According to PBEsol, ruthenium monosilicide [Pm-3m, cubic] (in shear on (110) along [1-10], other stresses relaxed) (remark: past the first instability in r2SCAN) has a true shear stress (at 12.2% shear strain) of 19.7 GPa, a true shear stress (at 14% shear strain) of 20.4 GPa, a true shear stress (at 15% shear strain) of 20.3 GPa and a true shear stress (at 17.5% shear strain) of 19.8 GPa.

At the PBEsol level, silicon carbide [F-43m, cubic] (in shear on (001) along [100], other stresses relaxed) shows a true shear stress (at 21% shear strain) of 44.3 GPa, a true shear stress (at 24.5% shear strain) of 49.0 GPa, a true shear stress (at 28% shear strain) of 53.0 GPa, a true shear stress (at 31.5% shear strain) of 56.3 GPa, a true shear stress (at 35% shear strain) of 59.4 GPa and a true shear stress (at 35.9% shear strain) of 60.0 GPa.

According to r2SCAN, ruthenium [P6₃/mmc, hexagonal] (in shear on (0001) along [2-1-10], other stresses relaxed) has a true shear stress (at 1.4% shear strain) of 2.78 GPa, a true shear stress (at 3.5% shear strain) of 6.85 GPa and a true shear stress (at 7% shear strain) of 13.0 GPa.

According to PBEsol, copper dialuminide [I4/mcm, tetragonal] (C16 structure, in shear on (011) along [11-1], other stresses relaxed) has a true shear stress (at 1.4% shear strain) of 0.71 GPa, a true shear stress (at 3.5% shear strain) of 1.64 GPa, a true shear stress (at 7% shear strain) of 2.66 GPa, a true shear stress (at 10.5% shear strain) of 4.10 GPa, a true shear stress (at 14% shear strain) of 6.22 GPa and a true shear stress (at 17.5% shear strain) of 7.61 GPa.

At the RPBE level, aluminum nitride [F-43m, cubic] (in shear on (111) along [11-2], other stresses relaxed) shows a true shear stress (at 38.5% shear strain) of 12.1 GPa, a true shear stress (at 40.2% shear strain) of 11.7 GPa and a true shear stress (at 42% shear strain) of 10.9 GPa.

According to PBEsol, CdS [P63mc] (wurtzite structure, in shear on (10-10) along [-12-10], other stresses relaxed) has a true shear stress (at 21% shear strain) of 2.63 GPa, a true shear stress (at 24.5% shear strain) of 2.75 GPa, a true shear stress (at 28% shear strain) of 2.72 GPa and a true shear stress (at 31.5% shear strain) of 2.53 GPa.

At the RPBE level, MoSi2 [P6222] (C40 structure, in shear on (11-21) along [1-100], other stresses relaxed) (remark: treated as a metal, though r2SCAN gives it a small gap) shows a true shear stress (at 1.4% shear strain) of 2.24 GPa, a true shear stress (at 3.5% shear strain) of 5.54 GPa, a true shear stress (at 7% shear strain) of 10.7 GPa, a true shear stress (at 10.5% shear strain) of 15.1 GPa, a true shear stress (at 14% shear strain) of 18.6 GPa and a true shear stress (at 17.5% shear strain) of 20.7 GPa.

According to r2SCAN, Si3N4 [P31c] (α-Si3N4-type structure, in shear on (0001) along [-12-10], other stresses relaxed) (remark: the indices depend on the axes' setting, which may be turned 180° about c from the usual one) has a true shear stress (at 21% shear strain) of 27.1 GPa, a true shear stress (at 24.5% shear strain) of 30.9 GPa, a true shear stress (at 28% shear strain) of 34.5 GPa, a true shear stress (at 29.8% shear strain) of 36.1 GPa and a true shear stress (at 30.6% shear strain) of 36.4 GPa.

According to PBEsol, zirconium nitride [Fm-3m, cubic] (in shear on (110) along [001], other stresses relaxed) has a true shear stress (at 1.4% shear strain) of 1.73 GPa, a true shear stress (at 3.5% shear strain) of 4.34 GPa, a true shear stress (at 7% shear strain) of 8.82 GPa, a true shear stress (at 10.5% shear strain) of 13.7 GPa, a true shear stress (at 14% shear strain) of 18.8 GPa and a true shear stress (at 17.5% shear strain) of 23.9 GPa.

According to r2SCAN, nickel monoaluminide [Pm-3m, cubic] (in shear on (110) along [1-10], other stresses relaxed) has a true shear stress (at 42% shear strain) of 16.1 GPa and a true shear stress (at 45.5% shear strain) of 18.7 GPa.

At the RPBE level, gallium oxide [R-3c, rhombohedral] (corundum-type structure, in shear on (0001) along [1-100], other stresses relaxed) shows a true shear stress (at 19.2% shear strain) of 5.77 GPa and a true shear stress (at 21% shear strain) of 5.64 GPa.

According to PBEsol, niobium nitride [Fm-3m, cubic] (in shear on (110) along [001], other stresses relaxed) (remark: in r2SCAN the structure is unstable, or nearly so, even before it's strained) has a true shear stress (at 17.5% shear strain) of 11.6 GPa, a true shear stress (at 21% shear strain) of 13.7 GPa, a true shear stress (at 24.5% shear strain) of 17.1 GPa, a true shear stress (at 28% shear strain) of 21.4 GPa, a true shear stress (at 31.5% shear strain) of 27.0 GPa and a true shear stress (at 35% shear strain) of 33.5 GPa.

According to PBEsol, Mo₃Al [Pm-3n, cubic] (Cr3Si-type structure, in shear on (011) along [100], other stresses relaxed) has a true shear stress (at 21% shear strain) of 20.4 GPa, a true shear stress (at 24.5% shear strain) of 22.5 GPa, a true shear stress (at 28% shear strain) of 24.0 GPa, a true shear stress (at 31.5% shear strain) of 24.4 GPa and a true shear stress (at 35% shear strain) of 23.6 GPa.

At the r2SCAN level, an ordered alloy with P substituting for 1 of 8 As atoms in gallium arsenide [F-43m, cubic] (neutral Ga8As7P cell of symmetry F-43m, in shear on (111) along [11-2], other stresses relaxed) shows a true shear stress (at 1.4% shear strain) of 0.56 GPa, a true shear stress (at 3.5% shear strain) of 1.33 GPa, a true shear stress (at 7% shear strain) of 2.51 GPa, a true shear stress (at 10.5% shear strain) of 3.52 GPa, a true shear stress (at 14% shear strain) of 4.37 GPa and a true shear stress (at 17.5% shear strain) of 5.08 GPa.

According to PBEsol, zirconia [P2₁/c, monoclinic] (baddeleyite structure, axes a < b < c, β = 99°, in shear on (110) along [00-1], other stresses relaxed) has a true shear stress (at 1.4% shear strain) of 1.07 GPa, a true shear stress (at 3.5% shear strain) of 2.66 GPa, a true shear stress (at 7% shear strain) of 5.18 GPa, a true shear stress (at 8.8% shear strain) of 6.26 GPa, a true shear stress (at 10.5% shear strain) of 7.10 GPa and a true shear stress (at 11.2% shear strain) of 7.23 GPa.

According to PBEsol, ruthenium dioxide [P4₂/mnm, tetragonal] (rutile-type structure, in shear on (110) along [001], other stresses relaxed) (remark: past the first instability in r2SCAN) has a true shear stress (at 28% shear strain) of 28.9 GPa.

According to r2SCAN, SrF2 [Fm-3m] (fluorite-type structure, in shear on (111) along [11-2], other stresses relaxed) (remark: past the first instability in r2SCAN) has a true shear stress (at 24.5% shear strain) of 9.12 GPa, a true shear stress (at 28% shear strain) of 10.2 GPa, a true shear stress (at 31.5% shear strain) of 10.7 GPa, a true shear stress (at 32.4% shear strain) of 10.7 GPa, a true shear stress (at 33.2% shear strain) of 10.3 GPa and a true shear stress (at 35% shear strain) of 9.11 GPa.

At the PBEsol level, boron arsenide [F-43m, cubic] (under a constant hydrostatic pressure of 4 GPa, in shear on (111) along [11-2], other stresses relaxed, stress and strain counted from the hydrostatic state) shows a true shear stress (at 1.4% shear strain) of 1.63 GPa, a true shear stress (at 3.5% shear strain) of 3.97 GPa, a true shear stress (at 7% shear strain) of 7.53 GPa, a true shear stress (at 10.5% shear strain) of 10.5 GPa, a true shear stress (at 14% shear strain) of 12.7 GPa and a true shear stress (at 17.5% shear strain) of 14.4 GPa.

According to r2SCAN, equiatomic iron-cobalt [Pm-3m, cubic] (in shear on (110) along [001], other stresses relaxed) has a true shear stress (at 1.4% shear strain) of 2.17 GPa, a true shear stress (at 3.5% shear strain) of 5.34 GPa, a true shear stress (at 7% shear strain) of 10.2 GPa, a true shear stress (at 10.5% shear strain) of 14.3 GPa, a true shear stress (at 14% shear strain) of 17.6 GPa and a true shear stress (at 17.5% shear strain) of 19.8 GPa.

At the PBEsol level, palladium silicide [P-62m, hexagonal] (Fe2P-type structure, in shear on (0001) along [-12-10], other stresses relaxed) shows a true shear stress (at 1.4% shear strain) of 1.53 GPa, a true shear stress (at 3.5% shear strain) of 3.77 GPa, a true shear stress (at 7% shear strain) of 7.20 GPa, a true shear stress (at 10.5% shear strain) of 9.77 GPa, a true shear stress (at 12.2% shear strain) of 10.7 GPa and a true shear stress (at 14% shear strain) of 11.2 GPa.